First-principles data

Crystal & Case & Method & Remark & Result \\
\hline
bare Ru(0001) & reaction [C2H3O2]* + Ru(PhEt)(Et-chd) → [C2H3O2]Ru(PhEt)* + Et-chd (Ru(PhEt)(Et-chd) = (1-ethyl-1,4-cyclohexadiene)(ethylbenzene)ruthenium) at a full inhibitor layer of acetic acid (bound by AcOH → C2H3O2* + ½ H2; 7.6 per nm²), less one molecule per cell,, 1.57 nm² cell & r2SCAN+rVV10 & not checked against measurements; from a constrained structure, not a true saddle & transition-state energy relative to the separated reactants 1.76 eV; activation barrier relative to the adsorbed state 2.36 eV \\
clean W(110) surface & reaction HfCp(OMe)3 → C8H13HfO3* + H* (by C-H scission; HfCp(OMe)3 = (cyclopentadienyl)trimethoxohafnium) at a full inhibitor layer of acetic acid (bound by AcOH → C2H3O2* + ½ H2; 7.4 per nm²), surface cell area 1.48 nm² & optB88-vdW//r2SCAN+rVV10 & not checked against measurements; the inhibitors move aside, over an unknown barrier & transition-state energy relative to the separated reactants 2.31 eV; activation barrier relative to the adsorbed state 3.01 eV; TS energy on the inhibited surface relative to that on the uninhibited surface, each at its best site 4.74 eV; ΔE, separated reactants → adsorbed products 1.86 eV \\